According to DFT (PBEsol), rock-salt SrSe (Fm-3m) (+0.75% uniaxial strain along [001]) has a hole effective mass m$_h$* harmonically averaged over directions of 0.405 m_e, a G$_H$ of 28.91 GPa, an E$_{Hill}$ of 71.27 GPa, a strain energy E$_s$ of 0.488 meV atom⁻¹ and a uniaxial tensile stress (negative in compression) of 0.738 GPa. According to optB86b-vdW, berndtite (SnS$_2$) (No. 164) ((0001) in-plane biaxial strain of -2%) has a hole effective mass m$_h$* harmonically averaged over directions of 0.553 m_e, a strain energy E$_s$ of 8.877 meV atom⁻¹ and a mean in-plane stress σ$_∥$ (positive = tensile) of -3.113 GPa. According to DFT (PBEsol), trigonal SiC (No. 156) has a hole effective mass m$_h$* harmonically averaged over directions of 0.567 m_e. Experiment gives SiC (6H, P63mc) a hole mass of 1 m_e (single overall value). According to r2SCAN meta-GGA, LuNbO4 (I41/amd) has a hole effective mass m$_h$* harmonically averaged over directions of 1.519 m_e. At the DFT-LDA level, Cs3NaI4 (Pm-3m) shows a hole effective mass m$_h$* harmonically averaged over directions of 0.886 m_e, a G$_H$ of 5.43 GPa, an E$_{Hill}$ of 14.42 GPa, a maximum phonon frequency at Γ (simulation cell) of 89.67 1/cm, a ν$_H$ of 0.327 and an isotropic aggregate V$_P$ of 2.308 km/s. According to DFT (PBE), tetragonal ordered Si$_{0.5}$Ge$_{0.5}$O$_2$ (No. 109) has a hole effective mass m$_h$* harmonically averaged over directions of 1.309 m_e and an E$_{mix}$ (ref. GeO$_2$ and SiO$_2$, both P42/mnm) of 28.66 meV atom⁻¹. At the r2SCAN meta-GGA level, cubic TiSiO$_4$ (No. 216) (remark: doubtful) shows a hole effective mass m$_h$* harmonically averaged over directions of 1.650 m_e. At the DFT (PBE) level, rhombohedral ordered In$_{0.5}$Al$_{0.5}$N (No. 166) shows a hole effective mass m$_h$* harmonically averaged over directions of 0.691 m_e. According to GLLB-SC, rhombohedral CaCN$_2$ (No. 166) has a hole effective mass m$_h$* harmonically averaged over directions of 0.963 m_e. At the DFT (PBE) level, rhombohedral CdCS$_3$ (No. 167) (remark: doubtful) shows a hole effective mass m$_h$* harmonically averaged over directions of 0.950 m_e. At the DFT (PBEsol) level, Al3PAs2 (P3m1) (-1% biaxial strain in the (10-10) plane) shows a hole effective mass m$_h$* harmonically averaged over directions of 0.287 m_e, a strain energy E$_s$ of 2.130 meV atom⁻¹ and a mean in-plane stress σ$_∥$ (positive = tensile) of -1.532 GPa. At the DFT (PBEsol) level, rhombohedral NaSbN$_2$ (No. 166) shows a hole effective mass m$_h$* harmonically averaged over directions of 1.736 m_e, a G$_H$ of 74.14 GPa, an E$_{Hill}$ of 181.0 GPa, a C$_{11}$ of 304.5 GPa and a C$_{12}$ of 72.49 GPa. According to DFT-LDA, GaAl3N4 (P-4m2) (remark: doubtful) has a hole effective mass m$_h$* harmonically averaged over directions of 0.621 m_e. At the vdW-DF-C09 level, LiAgIn2Te4 (I-4) shows a hole effective mass m$_h$* harmonically averaged over directions of 0.250 m_e. According to r2SCAN meta-GGA, tetragonal CaZn$_2$O$_3$ (No. 139) has a hole effective mass m$_h$* harmonically averaged over directions of 0.982 m_e. At the DFT (PBEsol) level, Li2O (Fm-3m) (+2% biaxial strain in the (001) plane, other dimensions held) shows a hole effective mass m$_h$* harmonically averaged over directions of 1.314 m_e, a strain energy E$_s$ of 4.440 meV atom⁻¹ and a mean in-plane stress σ$_∥$ (positive = tensile) of 4.302 GPa.